Simulation summary

At the r²SCAN level, dilute-limit Mn incorporation in cubic Laves phase LaAl2 (Fd-3m) (remark: it replaces Al) shows a heat of solution at saturation of 0.01 eV, a change of volume of -0.6 Å³ per solute atom and a solute moment of 4.0 μB. According to r²SCAN, a dilute Sr solute in Nb3GaC (Cmcm) (remark: it replaces Nb) has a heat of solution at saturation of 3.98 eV and a change of volume of 13.1 Å³ per solute atom. At the r²SCAN level, dilute-limit Al incorporation in L12 MnNi3 (remark: it replaces Mn) shows a heat of solution at saturation of 0.06 eV and a change of volume of -1.2 Å³ per solute atom. According to r²SCAN, dilute-limit Al incorporation in CrB-type MnB (remark: it replaces Mn) has a heat of solution at saturation of 0.57 eV and a change of volume of 1.2 Å³ per solute atom. At the r²SCAN level, dilute-limit Mo incorporation in Bi1 O2 Y2 (I4/mmm) (remark: it replaces Bi) shows a heat of solution at saturation of 2.78 eV, a change of volume of 7.4 Å³ per solute atom and a solute moment of 3.1 μB. According to r²SCAN, dilute-limit Rh incorporation in Pd3 S1 (Cmcm) (remark: it replaces Pd) has a heat of solution at saturation of 0.43 eV and a change of volume of -1.4 Å³ per solute atom. At the r²SCAN level, dilute-limit Si incorporation in Mg2 Pt1 (I4/mcm) (remark: it replaces Mg) shows a heat of solution at saturation of 0.87 eV and a change of volume of -5.6 Å³ per solute atom. At the r2SCAN+rVV10 level, a dilute Pd solute in Cu2HgSnTe4 (I-42m) (remark: it replaces Hg) shows a heat of solution at saturation of 0.97 eV and a change of volume of -17.4 Å³ per solute atom.